the intermediate in the aqueous cleavage of the Si-O bond of SiH(OH)2-OSiH3 (a cluster model of hydrogen silsesquioxane) by OH⁻, 3 further explicit waters, etchant at 1 mol/L, associative path; at this point: adduct
functional: ωB97M-V/SMD//B3LYP-D4
Si-O WBO (bond to leaving group): 0.53
central Si atomic charge (IAO): 1.62 e
IAO charge on the leaving O: -1.05 e